First-principles data

Task: estimate the r2SCAN result for monoclinic TaPaNa2N4 in P2/m, #10.
Answer: energy of formation -1.22 eV/atom

Q: What does r2SCAN give for rhombohedral BiCu4P10 in R3m, #160?
A: The energy of formation is -0.13 eV/atom.

Task: estimate the r2SCAN result for TmFe5P3 in Pnma.
Answer: energy of formation -0.63 eV/atom

Task: estimate the r2SCAN result for RhPt7 in Fm-3m.
Answer: energy of formation 0.00 eV/atom

Task: estimate the r2SCAN result for hexagonal PdCe2Si3 in P6/mmm, #191.
Answer: energy of formation -0.93 eV/atom

Task: estimate the r2SCAN result for trigonal Au7Cu2 in P-31m, #162.
Answer: energy of formation 0.00 eV/atom

Task: estimate the r2SCAN result for hexagonal Sn4Mn6ZrGe2 in P6/mmm, #191.
Answer: energy of formation -0.20 eV/atom

Task: estimate the r2SCAN result for HfPtAl in P-62m.
Answer: energy of formation -1.11 eV/atom

Q: What does r2SCAN+rVV10 give for orthorhombic Rb5SiAs3 in Pnma, #62?
A: The energy of formation is -0.58 eV/atom.

Q: What does r2SCAN give for monoclinic GaZn8Au2 in C2/m, #12?
A: The energy of formation is -0.07 eV/atom.

Task: estimate the r2SCAN result for monoclinic Ga2PdRh in C2/m, #12.
Answer: energy of formation -0.65 eV/atom

Task: estimate the r2SCAN result for zeolite SSZ-24 (silica) in P6/mcc, #192.
Answer: energy of formation -3.00 eV/atom
In experiments on SiO2 (alpha quartz, P3121), the formation enthalpy is -910.7 kJ/mol (single crystal, 298.15 K).